DFT results

crystal, space group, case, functional, remark, result
NaFeSO4F, P-1, "selenium at the oxygen position (site 4 of 4), 1 of 16 replaced", mBEEF, doubtful: it includes the strain energy of another functional's geometry, substitution energy 3.9 eV
intermetallic La4RuIr, Cmmm, -, HSE06, -, density of states within about 0.2 eV of the Fermi energy 0.520 states/eV per atom
titanium vanadium carbide (TiV2C2), R-3m, -, r2SCAN, -, mean atomic volume 11 Å³/atom
intermetallic Mg3Ni2Ga, Fd-3m, "germanium at the gallium position, 1 of 4 replaced", HSEsol, -, density of states within about 0.4 eV of the Fermi energy 0.327 states/eV per atom
Zr10Ga3Bi3, P-62m, "neutral Zr vacancy (next to 2 Bi, 3 Ga and 10 Zr), 32-atom cell, from the pure elements", r2SCAN+SOC, doubtful: it includes the strain energy of another functional's geometry, formation energy 3.0 eV
chalcopyrite GaAlAs2, I-42d, -, r2SCAN0, -, calculated widest band gap in the vicinity of the Fermi level 2.893 eV; calculated energy gap between occupied and unoccupied states 2.893 eV
intermetallic Y2VIr3, R-3m, "neutral iridium vacancy defect, 24-atom supercell, referenced to the pure elements", MACE-MPA-0 (machine-learned potential), -, formation energy 2.8 eV
tantalum aluminum carbide (Ta4AlC3), P6_3/mmc, "copper at the aluminum position, 16.7% Cu doping", r2SCAN+SOC, -, density of states within about 0.4 eV of the Fermi energy 0.252 states/eV per atom
intermetallic Hf5Ga, Cmmm, "lead at the gallium position, 1 of 6 replaced", optB88-vdW, -, density of states within about 0.4 eV of the Fermi energy 1.040 states/eV per atom
intermetallic Hf2Pt9Bi, P4/mmm, "neutral platinum vacancy defect (site 3 of 4), 24-atom supercell, referenced to the pure elements", PBEsol, -, formation energy 2.2 eV
Ag2CdSiS3Te, Cm, "(010) surface, 3.9 Å film", PBEsol, -, surface formation energy 0.4 J m⁻²
(110) B2 ScCo surface, -, t_film = 13.0 Å, PBEsol+DMFT, -, largest persistent d-electron local moment in the paramagnet 0.803 μB; maximum equal-time d-shell moment 1.634 μB; quasiparticle mass renormalization 1.763
(001) intermetallic HfTaAg surface, P4/nmm, t_film = 9.6 Å, r2SCAN, -, density of states within about 0.2 eV of the Fermi energy 1.246 states/eV per atom
KSr2RuO5, Immm, "(010) surface, 12.2 Å film", HSE06, not the ground state, largest single-site spin moment (m_max) 1.782 μB
Hf4BN3, Pm-3m, "neutral boron vacancy defect, 32-atom simulation cell", HSE12s, -, density of states within about 0.4 eV of the Fermi energy 0.245 states/eV per atom
zirconium nitride (Zr4N3), C2/m, "neutral hydrogen interstitial defect, 42-atom simulation cell", PBEsol, -, density of states within about 0.4 eV of the Fermi energy 0.363 states/eV per atom
intermetallic Ca2PtAu, Fm-3m, "yttrium at the calcium position, 1 of 16 replaced", HISS, -, density of states within about 0.4 eV of the Fermi energy 0.396 states/eV per atom
intermetallic Zr6FeSn2, P-62m, "neutral zirconium self-interstitial, 27-atom supercell, referenced to the pure elements", r2SCAN, -, formation energy 3.7 eV
GeSi7C7Sn, P3m1, "indium at the silicon position (site 4 of 7), 1 of 21 replaced", r2SCAN, -, a 3.226 angstrom; length of lattice vector c 21.77 angstrom; average of the 3 shortest interatomic distances from the doping site 2.202 angstrom; ΔV/V (per-atom volumes) 2.043 %
SrMg2AuGa, I4mm, "(100) surface, 6.6 Å film", HSE06, -, vacuum work function 3.2 eV
sodium lithium rhodium chloride (Na2LiRhCl6), R3, -, HSE06, -, calculated widest band gap in the vicinity of the Fermi level 3.697 eV; calculated energy gap between occupied and unoccupied states 3.697 eV
Cs2Rb2K4Pd3PtTe8, P1, -, rev-vdW-DF2, doubtful, average electron effective mass 0.45 m0
(001) intermetallic W6Mo surface, I4/mmm, t_film = 11.0 Å, MS-PBEl, -, vacuum work function 4.0 eV
intermetallic Mo5Ag2, I4/mmm, "neutral molybdenum antisite on the silver site, 35-atom simulation cell", AM05, -, density of states within about 0.4 eV of the Fermi energy 0.762 states/eV per atom